Simulation summary

crystal & system & functional & remark & result \\
\hline
gaseous Co(MeCp) & name: (methylcyclopentadienyl)cobalt & r2SCAN-D4//ωB97X-D3(BJ) & not checked against measurements & vertical electron affinity 0.96 eV; adiabatic electron affinity 0.98 eV; VDE (anion) 1.09 eV \\
a free-standing (101) film of 4 cation layers cut from polar orthorhombic (Pca21) Hf0.5Zr0.5O2 & polar axis c, Hf and Zr in alternate planes, with 1 × (OH⁻ added on the positive face and H⁺ added on the negative face) per 37 Å² cell & r2SCAN on r2SCAN+rVV10 geometries & not checked against measurements; sensitive to the arrangement of H & vacuum level offset ΔE_vac (positive polar face minus negative polar face) -0.21 eV \\
CO2* → CO* + O* on Mo(110) with 10.7 × 10¹⁴ O atoms/cm² present beforehand & surface cell area 1.12 nm² & rev-vdW-DF2 & this method missed its lab check on clean surfaces' barriers; the layer has a lower arrangement that the search missed & transition-state energy relative to the adsorbed reactant 0.16 eV; reverse activation barrier from the separately adsorbed products 2.02 eV; coverage-induced shift of the transition-state energy from its clean-surface value, both relative to the gas phase 1.08 eV \\
gas-phase DEA channel RhI(CO)3 + e⁻ → RhI(CO)2⁻ + CO & - & ωB97M-V//ωB97X-D3(BJ) & not checked against measurements & thermochemical threshold Eth(0 K) -0.96 eV \\
a-InZnO (In:Zn = 1:5) & O atom (bonded to 1 In and 3 Zn; 3.76 Å from the defect) at interstitial H (charge +1; as a hydroxyl; nearest metals Zn at 2.5 Å, Zn at 2.5 Å, Zn at 2.5 Å, Zn at 2.6 Å and Zn at 2.7 Å) & r²SCAN & not checked against measurements; a learned potential made the glass; without the cell's charged background, about 0.2 eV higher per unit of positive charge; with the core hole its sign may differ & initial-state O 1s binding energy relative to the average for oxygen in the defect-free film 0.45 eV; defect-induced initial-state shift in the O 1s binding energy of the same atom 0.12 eV \\
amorphous In-Ga-Zn oxide (In:Ga:Zn = 5:1:3) & In atom (bonded to 4 O and 1 H; to 5 O without the defect; 2.03 Å from the defect) at interstitial H (charge -1; as H on metal; nearest metals In at 2.0 Å, In at 2.0 Å, Zn at 2.4 Å, Zn at 2.8 Å and In at 3.6 Å) & LAK on r2SCAN geometries & such values missed their lab check, which had only other elements; a learned potential made the glass; usually not the lowest form at this charge & ¹¹⁵In NQCC (C_Q) -159 MHz \\
Sb + W system (two neutral atoms in free space) & lowest-lying state found, measured from the free-atom dissociation limit & scalar-relativistic ωB97M-V & not checked against measurements; lacks spin-orbit coupling, which matters here & interaction energy at a separation of 1.1 Å 189.4 eV; interaction energy at a separation of 1.2 Å 124.6 eV; interaction energy at a separation of 1.3 Å 82.63 eV; interaction energy at a separation of 1.4 Å 54.83 eV; interaction energy at a separation of 1.5 Å 36.07 eV; interaction energy at a separation of 1.6 Å 23.00 eV \\
amorphous form of InGaZnO4 & In atom (bonded to 6 O at 2.09 to 2.37 Å), sample 4, generated by quenching, no defect introduced & HSE06 on r2SCAN geometries & such values missed their lab check, which had only other elements; a learned potential made the glass & ¹¹⁵In NQCC (C_Q) 242 MHz \\
amorphous In-Ga-Zn oxide (In:Ga:Zn = 1:1:2) & Ga atom (bonded to 4 O at 1.82 to 1.89 Å), defect-free, quenched sample 2 & LAK on r2SCAN geometries & such values missed their lab check; a learned potential made the glass & gallium-71 quadrupolar coupling C_Q -12.3 MHz \\
corundum (Al2O3) & complex formed by a vacant O site and a vacant O site, charge -1, spin 1/2, about Ci symmetry, nucleus: O with 4 Al at 1.85 to 2.01 Å, 3.2 Å from the atom with the most spin, mean of 2 alike & r2SCAN on HSE06 geometries & in a test radical the isotropic part was over 25% off the all-electron value & isotropic ¹⁷O hyperfine constant A_iso -32.8 MHz; oxygen-17 anisotropic hyperfine constant b, defined by A∥ = a + 2b -3.44 MHz \\
SiO2-on-Si3N4 structure & N atom (bonded to 3 Si at 1.70 to 1.79 Å; 3.4 Å from the defect's centre; 3.7 Å into the amorphous Si3N4 from the interface) at a Si dangling bond (backed by two N and one O) (charge 0; spin moment 1 μB; 0.7 Å into the amorphous Si3N4 from the interface) in a stack & PBEsol ΔSCF on HSE06 geometries & atoms' shifts narrowly missed their lab check; one small model of the interface & initial-state contribution to the N 1s core-level shift relative to the same atom without the defect 0.01 eV; N 1s chemical shift due to final-state effects, relative to the same atom in the defect-free system -0.01 eV \\
Cu at the coincidence interface of Rh(111) with β-Si3N4(0001) & one solute atom per 1.56 nm², matched at 25:3 surface cells, rotated by 30°, Si3N4 strained by 2% and 2% & r²SCAN & this method missed its lab check; an idealized interface, with no sites tried inside the Si3N4; the host has moments that may be an artifact; may not be fully relaxed; includes a transfer of charge that parted faces wouldn't have & solute-induced change in the work of separation per solute atom in the Rice-Wang model, solute on the Si3N4 side after fracture (negative = embrittling) 0.89 eV; W_sep(segregated) − W_sep(clean) per unit area, solute on the Si3N4 fracture surface 0.09 J m⁻² \\
amorphous Si3N4 with 4.3 NH2 and 4.3 NH per 100 Å² of surface & reaction N-H* + PCl3 → N-PCl2* + HCl, 10 Pa gas pressure, 1.16 nm² cell & transition-state theory on rev-vdW-DF2//r2SCAN+rVV10 & not checked against measurements; its edge-sharing tetrahedra may be unusually reactive; one patch of a glass that a learned potential made; the adsorbed by-product has given its proton to another atom; the slab has a lower form & activation energy from the local Arrhenius slope for gaseous product desorption at 250 °C 1.09 eV; log10 of the desorption rate constant of the gaseous product in s⁻¹ at 250 °C 5.7 \\
one Cu atom on free-standing monolayer 1H-WS2 with two S vacancies, one in each face and as close as they can be & - & HSE06+rVV10 on r2SCAN+rVV10 geometries & the same calculation in r2SCAN+rVV10 missed its lab check & −ΔE_ads at the most stable site, relative to the free atom 2.69 eV; penetration transition-state energy vs. free atom 1.28 eV; ΔE_min (ref. adatom on pristine sheet) -1.73 eV; relative energy of the pass-through transition state (zero: adatom on pristine sheet) 2.24 eV \\
initially bare CoSi2(111), ending in a Si-Co-Si trilayer, after adsorbing 24.6 F per nm² & removal of one surface atom as CoF3(g), 1.10 nm² cell & RPBE//r2SCAN+rVV10 & not checked against measurements; a rebuilt layer, which a real surface needn't reach; an upper bound & energy of removal at the most favourable site found, using surface ligands where any are needed 5.93 eV \\
amorphous In-Ga-Zn oxide (In:Ga:Zn = 3:1:1) & O atom (bonded to 4 In; 3.93 Å from the defect) at an O vacancy (charge 0; the missing O was bonded to 3 In; nearest metals In at 1.7 Å, In at 1.8 Å, In at 2.2 Å, In at 3.2 Å and Ga at 3.6 Å) & HSE06 on r2SCAN geometries & such values missed their lab check; a learned potential made the glass & ¹⁷O quadrupole coupling constant (C_Q) 2.63 MHz \\